Computed values

With HSE06 hybrid DFT, we obtain for C substituting for Si close to the interface between SiO2 and 4H-SiC(1-100) (2.0 Å into the 4H-SiC from interface 1, at a site bonded to 4 C) (remark: one site in one model) a net spin moment (charge state 0) of 0.00 μB, a length of the C atom's shortest bond, to C (charge state 0) of 1.656 Å and an intrinsic atomic orbital (IAO) charge of the C atom (charge state 0) of 0.10 e.
With r2SCAN+rVV10, we obtain for the reaction RuO4 → RuO3* + O* at a full inhibitor layer of 1,2,4-triazole (bound by triazole → C2H2N3* + ½ H2; 5.4 per nm²), less one molecule per cell, on clean copper (111) surface (1.48 nm² cell) (remark: an unconfirmed saddle; the inhibitors move aside, over an unknown barrier) a reacting Ru-O distance at the transition state of 2.43 Å, a reacting Ru-Cu distance at the transition state of 2.67 Å and a reacting O-Cu distance at the transition state of 1.90 Å.